Simulation summary

* clean a-HfO2 surface, reaction [C2H6N]* + HfCl4 → Cl* + [C2H6N]HfCl3* at a full inhibitor layer of (dimethylamino)trimethylsilane (bound by SiMe3(NMe2) → SiC3H9* + C2H6N*; 0.8 per nm²), lateral cell area 1.19 nm², under 10 Pa of gas: transition-state theory on optB88-vdW//r2SCAN+rVV10 (remark: not checked against measurements; a higher saddle may lie on the way; an upper limit; one patch of a glass that a learned potential made; with estimated vibrations) log10 of the reaction probability per collision (250 °C) 0.0
* bare W(110), reaction [C4H10N]* + MoCl5 → Cl* + [C4H10N]MoCl4 at a full inhibitor layer of butylamine (bound by BuNH2 → C4H10N* + ½ H2; 6.1 per nm²), 1.48 nm² cell, gas at 10 Pa: transition-state theory on optB88-vdW//r2SCAN+rVV10 (remark: not checked against measurements; each molecule is taken to wait as the bound ion; from a constrained structure, not a true saddle; the top may be a constrained point on the way into the layer; with estimated vibrations) log10 of the reaction probability per collision (400 °C) -9.5
* oxidative addition reaction Pt(CH3)2 + N2H4 → Pt(CH3)2(NH2)2 in the gas phase: transition-state theory with Eckart tunneling on ωB97M-V//ωB97X-D3(BJ) (remark: this method missed its lab check on rates; spin-contaminated; may be far slower at low pressure) log10 of the reaction probability per collision (100 °C, high-pressure limit) -14.7, log10 of the reaction probability per collision (200 °C, high-pressure limit) -12.7, log10 of the reaction probability per collision (300 °C, high-pressure limit) -11.3, log10 of the reaction probability per collision (400 °C, high-pressure limit) -10.3
* Mo(110) (clean surface), reaction MoO2Cl2 → MoO2Cl* + Cl* at a full inhibitor layer of 2,2,6,6-tetramethyl-3,5-heptanedione (enol) (bound by Hthd → C11H19O2* + ½ H2; 1.3 per nm²), less one molecule per cell,, lateral cell area 1.54 nm², under 10 Pa of gas: transition-state theory on r2SCAN+rVV10 (remark: not checked against measurements; an upper limit; with estimated vibrations) log10 of the reaction probability per collision (400 °C) 0.0
* amorphous Si3N4 with 4.3 NH2 and 4.3 NH per nm², reaction N-H* + MoCl5 → N-MoCl4* + HCl at a full inhibitor layer of 2,2,6,6-tetramethyl-3,5-heptanedione (enol) (bound by Hthd + NH2* → C11H19O2* + NH3; 1.7 per nm²), 1.16 nm² cell, gas at 10 Pa: transition-state theory on optB88-vdW//r2SCAN+rVV10 (remark: not checked against measurements; a higher saddle may lie on the way; from a constrained structure, not a true saddle; its edge-sharing tetrahedra may be unusually reactive; one patch of a glass that a learned potential made; the slab has a lower form; with estimated vibrations) log10 of the reaction probability per collision (400 °C) -13.8
* the gas-phase ligand exchange MoO2Br2 + BCl3 → MoO2BrCl + BBrCl2: transition-state theory with Eckart tunneling on ωB97M-V//ωB97X-D3(BJ) (remark: not checked against measurements) log10 of the reaction probability per collision (100 °C, high-pressure limit) -12.3, log10 of the reaction probability per collision (200 °C, high-pressure limit) -10.9, log10 of the reaction probability per collision (300 °C, high-pressure limit) -10.0, log10 of the reaction probability per collision (400 °C, high-pressure limit) -9.3
* gas-phase reaction HfCpCl3 + Si(NH2)4 → Hf(NH2)Cl3 + Si(NH2)3(cyclo[CHCHCHCHCH]), second reactant: a molecular model of an amino group; surface modeled: silicon nitride: transition-state theory with Eckart tunneling on ωB97M-V//ωB97X-D3(BJ) (remark: not checked against measurements; another of the model's groups binds in the highest saddle, which may lie too low) log10 of the reaction probability per collision (100 °C, high-pressure limit) -19.9, log10 of the reaction probability per collision (200 °C, high-pressure limit) -17.3, log10 of the reaction probability per collision (300 °C, high-pressure limit) -15.6, log10 of the reaction probability per collision (400 °C, high-pressure limit) -14.4
* clean TiN(100), reaction [C4H9S]* + Mo(MeCp)(CO)2(NO) → [C4H9S]Mo(MeCp)(CO)(NO)* + CO (Mo(MeCp)(CO)2(NO) = dicarbonyl(methylcyclopentadienyl)(nitrosyl)molybdenum) at a full inhibitor layer of butanethiol (bound by BuSH → C4H9S* + ½ H2; 5.6 per nm²), lateral cell area 1.78 nm², under 10 Pa of gas: transition-state theory on optB88-vdW//r2SCAN+rVV10 (remark: not checked against measurements; from a constrained structure, not a true saddle; the reference layer relaxed to a lower form; with estimated vibrations) log10 of the reaction probability per collision (250 °C) -44.8